First-principles data

Ti2CuBa3O8 (C2/m) | r2SCAN shifted to the HSE06 gap | n_∞: 1.88 | high-frequency dielectric constant: 3.55 | refractive index at 589 nm: 1.91 | long-wavelength birefringence: 0.074 | 589 nm birefringence: 0.077 | Abbe coefficient: 48